Calculated properties

hybrid DFT (HSE06) predicts that Na$_3$MoO$_3$F$_3$ (R3) has a calculated lowest direct bandgap of 5.75 eV and a calculated electronic band gap E$_g$ with SOC included of 5.58 eV.
DFT (r2SCAN) predicts that LaRh$_2$GaSi (I4mm) has an EFG tensor eigenvalue V$_{zz}$ for Ga of 1.39 ×10²¹ V/m², an asymmetry parameter η of the Ga EFG tensor of 0.00, a Ga NQCC (absolute value) of 5.76 MHz, a Ga NQR frequency ν$_{NQR}$ (highest line) of 2.88 MHz, an EFG tensor eigenvalue V$_{zz}$ for Si of 2.17 ×10²¹ V/m² and an asymmetry parameter η of the Si EFG tensor of 0.00.
DFT (r2SCAN) gives ZrAuAl$_2$ (Cmcm) a B$_0$ of 130 GPa.
DFT (r2SCAN) predicts that ZrPd$_4$Sb (Cmmm) has a worst-axis ρ$_{0λ}$ of 20.0 ×10⁻¹⁶ Ω m².
DFT (r2SCAN) predicts that Y$_8$NSe$_3$S$_3$ (R$\bar{3}$m) has a N_4d(E$_F$) of Y in states/(eV·Y atom) of 0.49, a N_2p(E$_F$) of N in states/(eV·N atom) of 0.025, a N_4p(E$_F$) of Se in states/(eV·Se atom) of 0.046 and a N_3p(E$_F$) of S in states/(eV·S atom) of 0.046.
DFT (r2SCAN) gives BaIn$_2$Ge$_2$ (P$\bar{3}$m1) a plasma frequency of 1.65 eV, a √⟨v_F²⟩ of 5.97 ×10⁵ m/s, a λ × ρ$_0$ of 116 ×10⁻¹⁶ Ω m², a lowest Drude plasma frequency of 1.13 eV, a highest plasma frequency ω$_p$ in any direction of 1.85 eV and a ρ × λ (best axis) of 98.3 ×10⁻¹⁶ Ω m².
r2SCAN+rVV10 predicts that NaPrTe$_2$ (Fd$\bar{3}$m) has a ratio of bulk modulus to shear modulus of 1.62, a longitudinal sound velocity v$_L$ of 3.37 km/s, a speed of sound (transverse waves) of 1.96 km/s, an average speed of sound of 2.18 km/s, a Debye temp. of 202 K and a glass limit of κ$_{lat}$ of 0.39 W/(m·K).
DFT (r2SCAN) gives Zn$_2$InGa$_5$ (Immm) a ⟨q$_{Bader}$⟩(Zn) of -0.08 e, a ⟨q$_{Bader}$⟩(In) of 0.34 e and a ⟨q$_{Bader}$⟩(Ga) of -0.03 e.